Simulation summary

The (11-20) surface of Rb2HfF6 (rubidium hafnium fluoride) (space group P-3m1, #164) (6.1 Å film) was studied in N12-SX, where its E_vac − E_CBM equals 1.60 eV.
The (11-20) surface of Rh3NiGa2 (space group P-3m1) (4.2 Å film) was studied in DFT (r2SCAN), where its degree of spin polarisation around EF equals -33.82 % and its largest single-site spin moment (m_max) equals 1.043 μ_B.
Within DFT (r2SCAN), the (101) surface of MgSc5Zn4 (space group P4/mmm) (9.7 Å film) is found to have a calculated Eg of 0.00 eV.
MgY2Te4 (space group I41/amd) was studied in hybrid DFT (HSE06), where its calculated max. energy gap near EF equals 1.273 eV and its calculated energy separation between the highest filled and lowest empty states equals 1.273 eV.
Within HISS, a two-dimensional structure of OsO2Cl2 (space group I4/mmm, #139) (3 layers) is found to have a calculated Eg of 0.00 eV.
The (111) surface of Rh-Ni compound Rh3Ni (space group Pm-3m, #221) (4.3 Å film) was studied in PET-OMat-S (machine-learned potential), where its specific surface energy equals 1.91 J m-2.
the Ag-Cu compound Ag2Cu7 (space group P-31m, #162) was studied in EAM (force field), where its VRH shear modulus G equals 18.02 GPa, its VRH-averaged elastic modulus E equals 51.26 GPa, its second-order elastic constant C11 equals 147.3 GPa, its second-order elastic constant C12 equals 94.36 GPa, its second-order elastic constant C13 equals 85.24 GPa and its second-order elastic constant C33 equals 170.7 GPa.
The (010) surface of Cr-Fe compound Cr5Fe3 (space group Cmmm, #65) (9.9 Å film) was studied in DFT-PBEsol (remark: doubtful), where its work function Φ equals 4.94 eV.
Within MACE-MPA-0+D3(BJ) (machine-learned potential), a neutral Zn vacancy in MgZn2O3 (space group P-3m1) (24-atom cell, from the pure elements) is found to have an energy of formation of 4.03 eV.
Within hybrid DFT (HSE06), La substituting for Sr (site 3 of 5) in Sr5Ca3Si4 (space group Pm) (1 in 10) is found to have a calculated max. energy gap near EF of 0.650 eV and a calculated energy separation between the highest filled and lowest empty states of 0.000 eV.
Within hybrid DFT (HSE06), the (100) surface of NbCoP (niobium cobalt phosphide) (space group Pnma, #62) (9.1 Å film) (remark: doubtful: it includes the strain energy of another functional's geometry) is found to have a specific surface energy of 2.93 J m-2.
N substituting for S in LaAuS2 (space group Pnnm) (1 in 16) was studied in hybrid DFT (HSE06) (remark: doubtful: it includes the strain energy of another functional's geometry), where its ΔE_sub equals 3.88 eV.
Within rVV10, cubic antiperovskite Na3TeH is found to have an aggregate compressional wave velocity VP of 4.031 km/s, a transverse elastic wave velocity in the polycrystal of 2.447 km/s and a Debye temperature derived from elastic moduli of 290.3 K.
The Ca_Sr defect in Sr2WAgO6 (strontium tungsten silver oxide) (space group C2/m, #12) (1 in 6) was studied in r2SCAN-L (remark: doubtful: it includes the strain energy of another functional's geometry), where its ΔE_sub equals 0.06 eV.
Ti7Co6 (space group R-3m) was studied in DFT-PBEsol (remark: without LO-TO splitting), where its highest optical phonon frequency at Γ equals 350 1/cm.
Within rev-vdW-DF2, the O_F defect in Rb2NaHgF6 (rubidium sodium mercury fluoride) (space group Fm-3m, #225) (1 in 24) (remark: doubtful: the cells may differ in a second way, such as a distortion that only some of them made, so their differences needn't come from the stated change) is found to have a mean density of states in a window of roughly ±0.4 eV centred on EF of 0.503 states/eV per atom.